Computed values

With r2SCAN+rVV10, we obtain for Mg2 Sb2 Sr6 Te5 [R-3m, rhombohedral] a shear modulus G of 25 GPa and a modulus of elasticity of 62 GPa.
Calculations on Ba7CuAl17Se32 [P1] with r2SCAN meta-GGA yield a shear modulus G of 18 GPa and a modulus of elasticity of 45 GPa.
With r2SCAN+U, we obtain for O40 Si1 Ti16 V7 [P-1, triclinic] a shear modulus G of 86 GPa and a modulus of elasticity of 225 GPa.
With r2SCAN+rVV10, we obtain for rock-salt yttrium monoarsenide [Fm-3m, cubic] a shear modulus G of 58.8 GPa and a modulus of elasticity of 143 GPa.
With r2SCAN+D4, we obtain for lutetium sesquitelluride [C2/m, monoclinic] a shear modulus G of 18 GPa and a modulus of elasticity of 44 GPa.
Calculations on Co6 Fe1 Mn1 [Amm2, orthorhombic] with r2SCAN meta-GGA yield a shear modulus G of 107 GPa and a modulus of elasticity of 270 GPa.
With r2SCAN meta-GGA, we obtain for B1 Cs1 F16 Mg6 [C2/m, monoclinic] a shear modulus G of 19 GPa and a modulus of elasticity of 49 GPa.
With r2SCAN meta-GGA, we obtain for Al1 Ge1 Y2 [P21/m, monoclinic] a shear modulus G of 54 GPa and a modulus of elasticity of 132 GPa.
With r2SCAN meta-GGA, we obtain for quadruple perovskite CeCu3Mn4O12 a shear modulus G of 102 GPa and a modulus of elasticity of 262 GPa.
With DFT (PBEsol), we obtain for O3 Ta1 Tl1 [Fd-3m, cubic] a shear modulus G of 84 GPa and a modulus of elasticity of 211 GPa.
Calculations on HgBeF4 [Cmcm] with r2SCAN meta-GGA yield a shear modulus G of 14 GPa and a modulus of elasticity of 36 GPa.
With r2SCAN meta-GGA, we obtain for Ge9 Sb2 [Pmma, orthorhombic] a shear modulus G of 30 GPa and a modulus of elasticity of 76 GPa.
Calculations on Co1 Fe3 [P42/mmc, tetragonal] with r2SCAN meta-GGA yield a shear modulus G of 103 GPa and a modulus of elasticity of 263 GPa.
Calculations on LaYMgTeSe3 [Pnma] with r2SCAN meta-GGA yield a shear modulus G of 20 GPa and a modulus of elasticity of 51 GPa.
Calculations on In4 Zr5 [I4/mmm, tetragonal] with r2SCAN meta-GGA yield a shear modulus G of 46 GPa and a modulus of elasticity of 119 GPa.
Calculations on PbSiTeO6 [P312] with r2SCAN meta-GGA yield a shear modulus G of 60 GPa and a modulus of elasticity of 155 GPa.